{"formula": "TlSrPbTaO6", "sg": "P21", "xc": "r²SCAN", "ion-clamped dielectric constant (r²SCAN)": 5.37}
{"formula": "KZnP", "sg": "P63/mmc", "xc": "r²SCAN", "ion-clamped dielectric constant (r²SCAN)": 7.02}
{"formula": "double perovskite Ba2YSbO6", "sg": "Fm-3m", "xc": "r²SCAN", "ion-clamped dielectric constant (r²SCAN)": 3.95}
{"formula": "orthorhombic NaBF4", "xc": "r²SCAN", "ion-clamped dielectric constant (r²SCAN)": 1.75}
{"formula": "Mg4TiSi3O12", "sg": "P1", "xc": "r²SCAN", "ion-clamped dielectric constant (r²SCAN)": 2.99}
{"formula": "Na2MgC4", "sg": "P-4m2", "xc": "r²SCAN", "ion-clamped dielectric constant (r²SCAN)": 2.41}
{"formula": "CsH2PO4", "sg": "P21", "xc": "r²SCAN", "ion-clamped dielectric constant (r²SCAN)": 2.31}
{"formula": "Pb2HgCl6", "sg": "P-1", "xc": "r²SCAN", "ion-clamped dielectric constant (r²SCAN)": 4.47}
{"formula": "TlNbO3", "sg": "Ima2", "xc": "r²SCAN", "ion-clamped dielectric constant (r²SCAN)": 6.43}
{"formula": "α-GaGeTe", "xc": "r²SCAN", "ion-clamped dielectric constant (r²SCAN)": 10.51}
{"formula": "cubic perovskite BaSnO3", "xc": "r²SCAN", "ion-clamped dielectric constant (r²SCAN)": 4.24, "observed": "electronic permittivity = 3.39 (cubic perovskite, single crystal, melt-grown, ellipsometry)"}
{"formula": "SrHgSiS4", "sg": "I-4", "xc": "r²SCAN", "ion-clamped dielectric constant (r²SCAN)": 5.45}
{"formula": "Cs2KP", "sg": "P63/mmc", "xc": "r²SCAN", "ion-clamped dielectric constant (r²SCAN)": 6.63}
{"formula": "beta-ZnP2O6", "xc": "r²SCAN", "ion-clamped dielectric constant (r²SCAN)": 2.53}
{"formula": "BaPb2F6", "sg": "Immm", "xc": "r²SCAN", "ion-clamped dielectric constant (r²SCAN)": 2.84}
{"formula": "NaLu2TaO4F4", "sg": "I-42m", "xc": "r²SCAN", "ion-clamped dielectric constant (r²SCAN)": 3.14}
{"formula": "Tl3Be2Br11", "sg": "P321", "xc": "r²SCAN", "ion-clamped dielectric constant (r²SCAN)": 4.87}
{"formula": "SrCO3", "sg": "R3m", "xc": "r²SCAN", "ion-clamped dielectric constant (r²SCAN)": 2.71}
{"formula": "cubic K2PtBr6", "xc": "r²SCAN", "ion-clamped dielectric constant (r²SCAN)": 4.06}
{"formula": "Cs2LiScCl6", "sg": "Fm-3m", "xc": "r²SCAN", "ion-clamped dielectric constant (r²SCAN)": 3.03}
{"formula": "RbPO3", "sg": "Cc", "xc": "r²SCAN", "ion-clamped dielectric constant (r²SCAN)": 2.16}
{"formula": "In2Po2Te", "sg": "Imm2", "xc": "r²SCAN", "ion-clamped dielectric constant (r²SCAN)": 12.26}
{"formula": "NaAcO2", "sg": "R-3m", "xc": "r²SCAN", "ion-clamped dielectric constant (r²SCAN)": 3.66}
{"formula": "NaH2BCO5", "sg": "P21", "xc": "r²SCAN", "ion-clamped dielectric constant (r²SCAN)": 2.35}
{"formula": "scheelite-type KTcO4", "sg": "I41/a", "xc": "r²SCAN", "ion-clamped dielectric constant (r²SCAN)": 2.71}
{"formula": "CdRh2Se4", "sg": "Fd-3m", "xc": "r²SCAN", "ion-clamped dielectric constant (r²SCAN)": 14.07}
{"formula": "MgBeO2", "sg": "P3121", "xc": "r²SCAN", "ion-clamped dielectric constant (r²SCAN)": 2.93}
{"formula": "Li6SrON2", "sg": "R3m", "xc": "r²SCAN", "ion-clamped dielectric constant (r²SCAN)": 4.42}
{"formula": "BaS2O7", "sg": "P-1", "xc": "r²SCAN", "ion-clamped dielectric constant (r²SCAN)": 2.15}
{"formula": "Tl2Pt3S4", "sg": "P2/m", "xc": "r²SCAN", "ion-clamped dielectric constant (r²SCAN)": 15.06}
{"formula": "CsAsO3", "sg": "Cmc21", "xc": "r²SCAN", "ion-clamped dielectric constant (r²SCAN)": 2.48}
{"formula": "Li3VO4", "sg": "Pmn21", "xc": "r²SCAN", "ion-clamped dielectric constant (r²SCAN)": 3.06}